With PBE0+SOC, we obtain for ordered In$_{0.25}$Al$_{0.75}$Sb (Cm) a calculated minimum direct energy gap of 2.047 eV.

With hybrid DFT (HSE06), we obtain for MoTi$_7$ (P4/mmm) a lowest zone-center optical phonon frequency (negative if imaginary) of -267.5 cm^-1.

Calculations on BrIPb (R$\bar{3}$m) (at 2 GPa) with DFT-LDA (remark: without LO-TO splitting) yield a highest-frequency Γ mode without LO–TO splitting of 150 cm^-1.

With rVV10, we obtain for F$_2$NiO$_2$ (P$\bar{1}$) (-2.4% uniaxial strain along [010]) a lowest zone-center optical phonon frequency (negative if imaginary) of 148.5 cm^-1.